MoO₃ in No. 130 / PBEsol / maximum zone-centre vibrational frequency of the computational cell: 1014 cm⁻¹
MgNiO₂ in No. 47, -4.5% uniaxial deformation along [001], cell otherwise fixed / PBEsol / maximum zone-centre vibrational frequency of the computational cell: 658.0 cm⁻¹ / maximum spin magnetic moment on a single atom: 1.246 μ_B / E_strained − E_unstrained: 24.57 meV per atom / longitudinal stress in uniaxial tension (+) or compression (−): -21.31 GPa
CaMgSi₂P₄ in No. 82 / PET-OMat-S (machine-learned potential) / maximum zone-centre vibrational frequency of the computational cell: 495.4 cm⁻¹
Y₂AlGaO₆ in No. 14 / HSE06 / maximum zone-centre vibrational frequency of the computational cell: 710.5 cm⁻¹ / excess enthalpy over a mechanical mixture of Pnma YGaO₃ and Pnma YAlO₃: 3.729 meV per atom
SrIrCd₂ in No. 8 / MACE-MPA-0 (machine-learned potential) / maximum zone-centre vibrational frequency of the computational cell: 163.4 cm⁻¹
CoSnGe in No. 216 / SevenNet-0 (machine-learned potential) / maximum zone-centre vibrational frequency of the computational cell: 159.0 cm⁻¹ / excess enthalpy over a mechanical mixture of Fm3̄m CoSn₂ and Fm3̄m CoGe₂: 42.79 meV per atom
rhombohedral NiF₃ in No. 167 / PBEsol (remark: doubtful: the cell's symmetry or starting geometry may have kept it from a lower structure) / maximum zone-centre vibrational frequency of the computational cell: 560.2 cm⁻¹
SrZnNCl in No. 8 / PBEsol / maximum zone-centre vibrational frequency of the computational cell: 471.8 cm⁻¹